| formula | space group | functional | result |
|---|---|---|---|
| NaAgP4Bi2Se12 | P1, No. 1 | PET-OMat-S (machine-learned potential) | VRH shear modulus G 7.14 GPa; VRH-averaged elastic modulus E 18.67 GPa; ω_max(Γ) of the simulation cell 463.6 cm^-1; VRH Poisson's ratio 0.308; v_L (polycrystal) 2.323 km s⁻¹; transverse elastic wave velocity in the polycrystal 1.223 km s⁻¹ |
| TiV2C3 | Immm | GFN1-xTB (tight binding) | VRH shear modulus G 124.1 GPa; VRH-averaged elastic modulus E 317.5 GPa; ω_max(Γ) of the simulation cell 624.4 cm^-1; enthalpy of mixing ΔH_mix from the Fm-3m end members TiC and VC -111.9 meV/atom; VRH Poisson's ratio 0.279; v_L (polycrystal) 8.358 km s⁻¹ |